DFT results

At the r2SCAN meta-GGA level, hexagonal LiCaAs [P6̄m2, No. 187] shows a mean atomic volume of 21.4 Å3/atom.